Calculations on perovskite-type YRh3B [Pm-3m] with DFT (PBEsol) yield a net magnetization of 0.00 Bohr magnetons per atom. With r2SCAN meta-GGA, we obtain for Ti8W3N12 [C2/m] a net magnetization of 0.00 Bohr magnetons per atom. Calculations on ReOs3 [P63/mmc] with DFT (PBEsol) yield a net magnetization of 0.00 Bohr magnetons per atom. With rev-vdW-DF2, we obtain for Hf2CCl2 [R-3m] a net magnetization of 0.00 Bohr magnetons per atom. With r2SCAN meta-GGA, we obtain for V-phase Sc2AlSi2 a net magnetization of 0.00 Bohr magnetons per atom. Calculations on FePt2Zn [P4/mmm] with r2SCAN meta-GGA yield a net magnetization of 0.93 Bohr magnetons per atom. With r2SCAN meta-GGA, we obtain for Y4CoIr3Al4 [Pm] a net magnetization of 0.00 Bohr magnetons per atom. Calculations on GdBiTaV5O18 [P1] with r2SCAN meta-GGA (remark: the magnetic order is undecided) yield a net magnetization of 0.27 Bohr magnetons per atom.